At the r2SCAN+rVV10//rev-vdW-DF2 level, CH₃CHCH₂(a) → CH₂CHCH₂(a) + H(a) on the Ru(0001) facet (remark: not checked against measurements) shows a reaction energy (each species adsorbed separately) of -0.47 eV.
According to r2SCAN+rVV10//rev-vdW-DF2, the reaction Al(CH3)F2* → Al(CH3)F* + F* on Mo(110) (remark: this method puts whole depositions too far uphill) has a reaction energy (each species adsorbed separately) of 0.49 eV.